Simulation summary

hybrid DFT (HSE06) predicts that v_Se (q = 0) (site 2 of 2) in monoclinic Pb3SSe2 (P2_1/m) (24-atom supercell, referenced to the pure elements) (remark: doubtful: it includes the strain energy of another functional's geometry) has a defect formation enthalpy ΔH_f of 2.48 eV. DFT (LDA) gives H_i (q = 0) in triclinic Y2PbTe4 (P-1) (35-atom supercell, referenced to the pure elements) (remark: doubtful: it includes the strain energy of another functional's geometry) a defect formation enthalpy ΔH_f of 0.85 eV. r2SCAN+rVV10 gives Xe_i (q = 0) in rhombohedral MnCr2GeSe6 (R3) (30-atom supercell, referenced to the pure elements) (remark: doubtful: it includes the strain energy of another functional's geometry) a defect formation enthalpy ΔH_f of 4.32 eV. DFT-PBEsol predicts that v_Mg (q = 0) (site 2 of 3) in tetragonal CaMg5Sc4 (P4/mmm) (40-atom supercell, referenced to the pure elements) has a defect formation enthalpy ΔH_f of 1.49 eV. DFT (LDA) gives a neutral O interstitial in Sc3In2GaN6 (P-3m1) (36-atom cell, from the pure elements) (remark: doubtful: it includes the strain energy of another functional's geometry) a defect formation enthalpy ΔH_f of -0.92 eV. PET-OMat-S (machine-learned potential) gives Sr_i (q = 0) in tetragonal BaSr2Hf3O9 (P4/mmm) (30-atom supercell, referenced to the pure elements) a defect formation enthalpy ΔH_f of 6.93 eV. DFT-PBEsol gives v_Cs (q = 0) in double perovskite cesium sodium bismuth chloride (30-atom supercell, referenced to the pure elements) a defect formation enthalpy ΔH_f of 5.06 eV. hybrid DFT (HSE06) predicts that v_Al (q = 0) (13-fold site) in tetragonal YMn2Al5 (I4/mmm) (32-atom supercell, referenced to the pure elements) (remark: doubtful: it includes the strain energy of another functional's geometry) has a defect formation enthalpy ΔH_f of 2.01 eV. MACE-MPA-0 (machine-learned potential) predicts that Se_S (q = 0) (site 2 of 4) in triclinic Pb4S3Se (P-1) (32-atom supercell, referenced to the pure elements) has a defect formation enthalpy ΔH_f of -0.05 eV. PET-MAD-S 1.6 (machine-learned potential) gives Y_Al (q = 0) in tetragonal MgY2Al (P4/mmm) (32-atom supercell, referenced to the pure elements) a defect formation enthalpy ΔH_f of 1.71 eV. DFT (r2SCAN) predicts that He_i (q = 0) in hexagonal Hf4SiN3 (P6_3/mmc) (64-atom supercell, referenced to the pure elements) has a defect formation enthalpy ΔH_f of 3.00 eV. r2SCAN+rVV10 gives S_Se (q = 0) in orthorhombic SrGa2S2Se2 (Cccm) (42-atom supercell, referenced to the pure elements) a defect formation enthalpy ΔH_f of -0.36 eV. hybrid DFT (HSE06) predicts that C_i (q = 0) in trigonal Nb5WC3 (P3m1) (36-atom supercell, referenced to the pure elements) (remark: doubtful: it includes the strain energy of another functional's geometry) has a defect formation enthalpy ΔH_f of -1.01 eV. SevenNet-0+D3(BJ) (machine-learned potential) gives a neutral Ga vacancy (site 1 of 2) in In2GaN3 (R3) (24-atom cell, from the pure elements) a defect formation enthalpy ΔH_f of 7.49 eV. DFT-PBEsol gives v_In (q = 0) (site 6 of 7) in monoclinic In7P4As2Sb (Cm) (42-atom supercell, referenced to the pure elements) a defect formation enthalpy ΔH_f of 3.78 eV. DFT (r2SCAN) predicts that v_Si (q = 0) in hexagonal YAuSi (P6_3mc) (24-atom supercell, referenced to the pure elements) has a defect formation enthalpy ΔH_f of 2.01 eV.